Computed values

WSi2 (space group I4/mmm), randomly placed W vacancies, 3.2 per 100 lattice sites, or 10% of the W sites / DFT-PBEsol / typical W–W NN distance 3.17 Å / typical separation of W from its nearest Si neighbour 2.58 Å / typical Si–Si NN distance 2.58 Å